Simulation summary

With PET-OMat-S (machine-learned potential), we obtain for VTiCN (R3m) (-2% strain applied along the [1-100] axis) a mean atomic volume of 9.3 Å³/atom.
With rSCAN, we obtain for LaAgO3 (Pm-3m) an electronic DOS in a window of about ±0.2 eV centered on the Fermi energy of 0.169 states/eV per atom.
With DFT (PBE), we obtain for NiAg2Hg (C2/m) ((100) plane strained biaxially by +1.6%, remaining dimensions unchanged) an average nearest-neighbor distance of 2.753 Å, a shortest bond length from Hg to its first coordination sphere of 2.845 Å and a d_max from Hg to its first coordination shell of 3.032 Å.
Calculations on MnAl2Te4 (Fmm2) ((001) in-plane biaxial strain of -2.4%) with DFT (r2SCAN) yield a largest local magnetic moment (spin contribution) of 4.277 μ_B.